transition-state theory on optB88-vdW//r²SCAN+rVV10 (no better than guessing on published processes) predicts that the initial uptake of BCl3 with no inhibitor on Si0.5Ge0.5(100)-(2×1), with one Cl on each dimer atom versus amorphous SiO2 with 4.1 OH per nm² (precursor pressure of 10 Pa) (remark: r2SCAN+rVV10 missed its lab check on sticking probabilities; first steps on ideal surfaces, not a film's selectivity; one patch of a glass that a learned potential made; the limits are for a further step that takes 1 s or no time; the slab has a lower form; this approach missed its lab check on selectivity) has a log10[r<sub>uptake</sub>(Cl-terminated SiGe)/r<sub>uptake</sub>(SiO<sub>2</sub>)] at 400 °C (lower bound) of -22.4, a log10[r<sub>uptake</sub>(Cl-terminated SiGe)/r<sub>uptake</sub>(SiO<sub>2</sub>)] at 500 °C (lower bound) of -21.2, a log10[r<sub>uptake</sub>(Cl-terminated SiGe)/r<sub>uptake</sub>(SiO<sub>2</sub>)] at 600 °C (lower bound) of -20.3, an upper limit of log10 uptake-rate selectivity for Cl-terminated SiGe over SiO<sub>2</sub> at 400 °C of -13.8, an upper limit of log10 uptake-rate selectivity for Cl-terminated SiGe over SiO<sub>2</sub> at 500 °C of -12.0 and an upper limit of log10 uptake-rate selectivity for Cl-terminated SiGe over SiO<sub>2</sub> at 600 °C of -10.5.